Ba₄AgHgSnSb(011̄2) slab in No. 160 | r2SCAN+rVV10 | surface energy 0.58 J/m²
Tm₄As₃S₃(111) slab in No. 99 | r2SCAN | surface energy 0.75 J/m²
Sc₂Ni₂GeTe(101) slab in No. 122, non-spin-polarized | r2SCAN | surface energy 1.37 J/m²
SiPF7 in R3m, (12-32) surface | r2SCAN+rVV10 | surface energy 0.09 J/m²